Simulation summary

In1 Sc1 Se2 in R3m, (11-20) surface plane, film thickness 5.7 Å by HISS+SOC => calculated band gap 1.81 eV
Ga1 Ir1 Ti1 Zn1 in F-43m, (110) surface plane, film thickness 6.5 Å by HSE06 hybrid DFT => calculated band gap 0.00 eV
Au1 Cl6 Cs2 Cu1 in I4/mmm, (100) surface plane, film thickness 10.7 Å by optB88-vdW (remark: doubtful: the result may owe much to the strain of another method's geometry) => calculated band gap 0.71 eV
Au2 Cu3 In1 Sn6 in R-3, (11-20) surface plane, film thickness 11.2 Å by HSE06 hybrid DFT => calculated band gap 0.00 eV
Au3 Ba1 Bi3 in P6_3/m, (0001) surface plane, film thickness 9.6 Å by HSE06 hybrid DFT => calculated band gap 0.00 eV
ordered GaAs0.5Sb0.5 in I-42d, (110) surface plane, film thickness 8.4 Å by HSE06 hybrid DFT => calculated band gap 1.41 eV [experiment: bulk GaAs0.5Sb0.5 (alloy, F-43m): band gap = 0.81 eV]
CaMgAuIn, (110) film, about 12 Å thick (on the ordered crystal's own axes) by HSE12s => calculated band gap 0.00 eV
Co3 Ga1 Mg2 in P6_3/mmc, (10-10) surface plane, film thickness 4.2 Å by PBEsol+DMFT => calculated band gap 0.00 eV
ordered Al0.5In0.5P0.25As0.25Sb0.5 in Amm2 by HSE06 hybrid DFT => calculated band gap 0.85 eV
Co8 Ir1 in I4/mmm by HSEsol => calculated band gap 0.00 eV
sodium fluorotitanate in P-31m by HSEsol => calculated band gap 7.09 eV
Rh5 Ti1 in Cmmm by r2SCAN meta-GGA => calculated band gap 0.00 eV